First-principles data

1. LaRhSi (No. 198), germanium dopant on a silicon site, 1/8 substitution: r2SCAN mean density of states in a window of roughly ±0.4 eV centred on E_F 0.414 states/eV per atom